Calculated properties

Compound & Symmetry & Case & Theory & Remark & Magnetic moment per atom [μB/atom] \\
\hline
S$_2$Te$_2$VW & P$\bar{6}$m2 & - & r²SCAN+rVV10 & - & 0.19 \\
Ag$_{3}$Ti$_{5}$ & P$\bar{4}$m2 & - & HISS & - & 0.86 \\
ZnMn$_{3}$S$_{2}$Te$_{2}$ & Pm & sheared by +3.6% between the [001] and [010] axes & hybrid DFT (HSE06) & - & 0.00 \\
alpha-oxygen (O) & - & - & rVV10 & - & 1.00 \\
SnCoFe$_{4}$ & P4/mmm & - & DFT-PBEsol & - & 1.65 \\
CoRh2Ni & I-4m2 & - & DFT-PBEsol & - & 0.54 \\
Ir$_{8}$MoCr & P4/m & - & r²SCAN+rVV10 & - & 0.21 \\
Fe2CrCSn & P4/mmm & - & DFT-PBEsol & - & 0.58 \\
TiAlO3 & No. 148 & (0001) biaxial strain, ε∥ = +1%, ε⊥ = 0 & hybrid DFT (HSE06) & - & 0.20 \\
InAl$_{2}$Co$_{4}$Mn & Pmmm & - & DFT (r2SCAN) & doubtful & 0.61 \\
Cu$_{4}$FeS$_{4}$ & I$\bar{4}$2m & +1% axial strain in the [001] direction & DFT-PBEsol & - & 0.44 \\
PdFe$_{3}$P & Pm$\bar{3}$m & - & DFT-PBEsol & - & 1.44 \\
FeGa2O4 & P-3m1 & - & r²SCAN+rVV10 & - & 0.60 \\
eta-Mn3N2 & I4/mmm & - & PBEsol+SOC & - & 0.00 \\
Ru3Ga & Fm-3m & - & r²SCAN-L & - & 0.45 \\
Fe$_{2}$SrBaC$_{6}$ & Fm$\bar{3}$m & lattice fixed to that of BaSrFe$_{2}$O$_{6}$ & PBEsol+SOC & - & 0.44 \\